Calculated properties

With r2SCAN molecular dynamics, we obtain for one impact of a neutral 25 eV Cl atom on clean (0001) surface of ruthenium (incidence along the surface normal, impact parameter 0.77 Å with respect to first-layer Ru and 1.30 Å with respect to Ru at 2.0 Å depth, surface temperature 0 K, depth counted downward from the top host atom) (remark: one trajectory, not a mean) a distance of the incident particle from the nearest target atom 0.7 fs into the simulation of 3.40 angstrom, a distance of the incident particle from the nearest target atom 5.9 fs into the simulation of 2.79 angstrom, a distance of the incident particle from the nearest target atom 11 fs into the simulation of 2.18 angstrom, a distance of the incident particle from the nearest target atom 16.3 fs into the simulation of 1.63 angstrom, a distance of the incident particle from the nearest target atom 20.2 fs into the simulation of 1.47 angstrom and a distance of the incident particle from the nearest target atom 24.1 fs into the simulation of 1.67 angstrom.